{"formula": "SrHgO₂", "sg": "R3̄m", "xc": "HSE06", "calculated smallest valence-to-conduction band separation at the same k-point [eV]": 4.23}